When Cs5Au2Bi (space group C2/m) is calculated with DFT (PBE), the ΔE vs. competing phases is 18 meV atom⁻¹.

When the lithium aluminum sulfide Li5AlS4 (space group Pmmn, No. 59) is calculated with r2SCAN meta-GGA, the mean atomic volume is 17.9 Å³ per atom.